Calculated properties

| Formula | System | Functional | Remark | Result |
|---|---|---|---|---|
| Ga atom inserted into amorphous Pd80Si20 | relaxed from the largest voids, mean over sites | DFT-r2SCAN | not checked against measurements; a learned potential made the glass; other atoms move most in some hops | solution energy at the easiest hop's saddle (against bulk Ga) -0.12 eV |
| Au atom inserted into amorphous W50Si20N30 | relaxed from the largest voids, mean over sites | PBEsol on r²SCAN geometries | the same calculation in r2SCAN missed its lab check; a learned potential made the glass; an estimate, as the glass settled further at some sites; single hops understate the barrier to diffusion | solution energy at the easiest hop's saddle (against bulk Au) 2.89 eV |
| an extra Cu atom in amorphous W4N | relaxed from the largest voids, mean over sites | DFT-r2SCAN | this method missed its lab check; a learned potential made the glass; an estimate, as the glass settled further at some sites; single hops understate the barrier to diffusion | solution energy at the easiest hop's saddle (against bulk Cu) 2.89 eV |
| Mg atom inserted into amorphous NbN | relaxed from the largest voids, mean over sites | DFT-r2SCAN | this method missed its lab check; a learned potential made the glass; an estimate, as the glass settled further at some sites; the glass settled further at some sites; single hops understate the barrier to diffusion | solution energy at the easiest hop's saddle (against bulk Mg) 1.60 eV |
| La atom inserted into amorphous MoN | relaxed from the largest voids, mean over sites | RPBE on r²SCAN geometries | the same calculation in r2SCAN missed its lab check; a learned potential made the glass; an estimate, as the glass settled further at some sites; some hops end in hardly any well; single hops understate the barrier to diffusion | solution energy at the easiest hop's saddle (against bulk La) 0.84 eV |
| Al atom inserted into amorphous NbN | relaxed from the largest voids, mean over sites | RPBE on r²SCAN geometries | the same calculation in r2SCAN missed its lab check; a learned potential made the glass; an estimate, as the glass settled further at some sites; the glass settled further at some sites; single hops understate the barrier to diffusion | solution energy at the easiest hop's saddle (against bulk Al) 1.62 eV |
| Ge atom inserted into amorphous Ru80P20 | relaxed from the largest voids, mean over sites | DFT-r2SCAN | not checked against measurements; a learned potential made the glass; other atoms move most in some hops | solution energy at the easiest hop's saddle (against bulk Ge) 1.36 eV |
| Pt atom inserted into amorphous W2C | relaxed from the largest voids, mean over sites | PBEsol on r²SCAN geometries | the same calculation in r2SCAN missed its lab check; a learned potential made the glass; an estimate, as the glass settled further at some sites; single hops understate the barrier to diffusion | solution energy at the easiest hop's saddle (against bulk Pt) 2.82 eV |
| an extra Au atom in amorphous Ti37Al27C36 | relaxed from the largest voids, mean over sites | DFT-r2SCAN | this method missed its lab check; a learned potential made the glass; an estimate, as the glass settled further at some sites; single hops understate the barrier to diffusion | solution energy at the easiest hop's saddle (against bulk Au) 0.60 eV |
| an extra Hf atom in amorphous Ta4N5 | relaxed from the largest voids, mean over sites | DFT-r2SCAN | this method missed its lab check; a learned potential made the glass; an estimate, as the glass settled further at some sites; some hops don't start from their lowest state; some hops end in hardly any well; single hops understate the barrier to diffusion | solution energy at the easiest hop's saddle (against bulk Hf) 0.61 eV |
| an extra Bi atom in amorphous Ta50Si20N30 | relaxed from the largest voids, mean over sites | RPBE on r²SCAN geometries | the same calculation in r2SCAN missed its lab check; a learned potential made the glass; an estimate, as the glass settled further at some sites; single hops understate the barrier to diffusion | solution energy at the easiest hop's saddle (against bulk Bi) 4.62 eV |
| P atom inserted into amorphous Ta2N | relaxed from the largest voids, mean over sites | PBEsol on r²SCAN geometries | the same calculation in r2SCAN missed its lab check; a learned potential made the glass; the glass settled further at some sites; other atoms move most in some hops; an estimate, as the glass settled further at some sites; single hops understate the barrier to diffusion | solution energy at the easiest hop's saddle (against bulk P) -0.01 eV |